DFT results

Q: What does RPBE//rev-vdW-DF2 give for the reaction MoF6* + SiH3* → MoF5* + SiH3F* on Si-terminated tetragonal MoSi2(112) (remark: this method puts whole depositions too far uphill)?
A: The ΔrE for separately adsorbed species is 0.28 eV.